Simulation summary

rhombohedral ordered Ga0.25Al1.75O3 in No. 148, Dy_{Ga} by r²SCAN with HSE06 band edges → emission width at 300 K (electron capture at charge +1) 0.89 eV
cubic Ca6SnO8 in No. 225, self-localized electron by r2SCAN (remark: no self-trapped carrier was found) → trapping energy 0.00 eV
tetragonal CdZnGe2P4 in No. 82, In_{Cd}, growth conditions most conducive to defect formation by r²SCAN with HSE06 band edges → formation energy with Fermi level in mid gap 0.14 eV
monoclinic Cr2Te4O11(100) in No. 14, O-terminated, with Te, O and O beneath by r²SCAN+U → moment within spheres of topmost atoms (Cr) 2.42 μB
monoclinic LaCuTeSe(11-1) in No. 14, Te-terminated, with Cu beneath by r²SCAN+rVV10 → outer atoms move out from slab middle (Te) 0.08 Å
orthorhombic ordered Hf0.5Zr0.5O2(110) in No. 65, O-terminated, with Zr beneath, from the bulk band edges by r2SCAN → ionization potential 7.80 eV
half-Heusler TiPtSn in F-43m, (111) surface, ending in Sn over Pt, from the bulk band edges by HSE06 → electron affinity 3.25 eV
Tl3V5O14 in P31m, (10-10) surface, ending in O over Tl, from the bulk band edges by r2SCAN → electron affinity 5.28 eV